compound & symmetry & functional & result & lab value \\
\hline
Cd$_4$PbS$_4$Se & I-4m2, no. 119 & LDA & lattice constant a 4.165 Å; lattice constant c 30.12 Å; density 5.492 g/cm³; mean distance to the nearest neighbour 2.537 Å & - \\
indium metal & I-43d, no. 220 & r2SCAN & lattice constant a 6.828 Å; density 7.187 g/cm³; mean distance to the nearest neighbour 3.194 Å & In (distorted ccp, I4/mmm): density = 7.31 g/cm³ \\